DFT results

r2SCAN predicts that Sc2S2Te (Immm) has an electron band mass of 0.72 mₑ.